Compound & Symmetry & System & Theory & Remark & Result & experiment \\
\hline
tetragonal TaZnAl₂ & P4/mmm & - & DFT-HSE06 & - & D(E) averaged from about 0.2 eV below to about 0.2 eV above EF 0.356 states/eV per atom; average electron speed at the Fermi level 7.154 10⁵ m/s & - \\
tetragonal CoPt₃ & P4/mmm & - & PBEsol+SOC & - & D(E) averaged from about 0.2 eV below to about 0.2 eV above EF 1.137 states/eV per atom; highest spin magnetic moment among all atomic sites 1.896 μ_B; maximum absolute site-resolved orbital moment m_orb 0.060 μ_B & CoPt3 (L1_2 ordered, Pm-3m): ordered moment 1.64 μB (for Co, bulk, chemically ordered, polarized neutron scattering) \\
rhombohedral Sc₂NiAl₃ & R-3m & - & DFT-HSE06 & - & D(E) averaged from about 0.2 eV below to about 0.2 eV above EF 0.552 states/eV per atom & - \\
Ta2Mn3Al & P4/mmm & -3.6% biaxial strain in the (110) plane & LDA+SOC & - & D(E) averaged from about 0.2 eV below to about 0.2 eV above EF 1.007 states/eV per atom; highest spin magnetic moment among all atomic sites 0.600 μ_B; maximum absolute site-resolved orbital moment m_orb 0.029 μ_B & - \\
Ca2Cd4Zn3Ga & P-4m2 & - & DFT (LDA) & doubtful & D(E) averaged from about 0.2 eV below to about 0.2 eV above EF 0.414 states/eV per atom & - \\
orthorhombic Hg₃Ag & Pmm2 & - & DFT (LDA) & - & D(E) averaged from about 0.2 eV below to about 0.2 eV above EF 0.285 states/eV per atom; average electron speed at the Fermi level 10.55 10⁵ m/s & - \\
hexagonal LaCuGe & P-6m2 & (0001) biaxial strain, ε = -0.75% & DFT-HSE06 & - & D(E) averaged from about 0.2 eV below to about 0.2 eV above EF 0.446 states/eV per atom; average electron speed at the Fermi level 2.782 10⁵ m/s; E_strain 1.657 meV atom⁻¹; ⟨σ∥⟩ (tension positive) -1.478 GPa & - \\
Zr2Si & I4/mcm & -0.75% uniaxial strain along [001] & optB88-vdW & - & D(E) averaged from about 0.2 eV below to about 0.2 eV above EF 0.517 states/eV per atom & - \\
cubic Ce₃FeIn & Pm-3m & - & DFT-r2SCAN & - & D(E) averaged from about 0.2 eV below to about 0.2 eV above EF 3.371 states/eV per atom; G_Hill 23.59 GPa; Hill-averaged Young's modulus 63.33 GPa; second-order elastic constant C11 83.37 GPa; second-order elastic constant C12 58.83 GPa; second-order elastic constant C44 36.47 GPa & - \\
tetragonal Sn₂HgS₃ & I4/mmm & - & DFT-HSE06 & - & D(E) averaged from about 0.2 eV below to about 0.2 eV above EF 0.235 states/eV per atom & - \\
trigonal CaYLi₂Ga₂ & P-3m1 & - & r2SCAN+SOC & - & D(E) averaged from about 0.2 eV below to about 0.2 eV above EF 0.613 states/eV per atom & - \\
hexagonal Co₃Pt & P-6m2 & - & DFT-r2SCAN & - & D(E) averaged from about 0.2 eV below to about 0.2 eV above EF 0.751 states/eV per atom; average electron speed at the Fermi level 3.778 10⁵ m/s; near-EF spin polarization -61.58 %; highest spin magnetic moment among all atomic sites 2.006 μ_B & - \\